Calculations on a rock salt NiO(100) slab with DFT-r2SCAN yield a non-dissociative H2O adsorption energy with the r2SCAN functional of -0.61 eV.